{"formula": "ordered Ba0.25Sr0.75F2", "sg": "Pm-3m", "case": "neutral vacancy on the F sublattice, 24-atom supercell, referenced to the pure elements", "xc": "r²SCAN", "defect formation enthalpy ΔH_f [eV]": 6.89}
{"formula": "ordered GeS0.5Te0.5", "sg": "Pm", "case": "neutral antisite Ge on the S sublattice, 32-atom supercell, referenced to the pure elements", "xc": "PBEsol", "remark": "doubtful", "defect formation enthalpy ΔH_f [eV]": 1.32}
{"formula": "ordered Ta0.5Nb0.5P2", "sg": "Cm", "case": "neutral antisite P on the Ta sublattice, 36-atom supercell, referenced to the pure elements", "xc": "SevenNet-0 (machine-learned potential)", "defect formation enthalpy ΔH_f [eV]": 2.67}
{"formula": "Hf2TiNiSi8 (hafnium titanium nickel silicide)", "sg": "Pm", "case": "neutral vacancy on the Si sublattice (next to 2 Ni and 2 Si), 24-atom supercell, referenced to the pure elements", "xc": "PET-OMat-S (machine-learned potential)", "defect formation enthalpy ΔH_f [eV]": 0.64}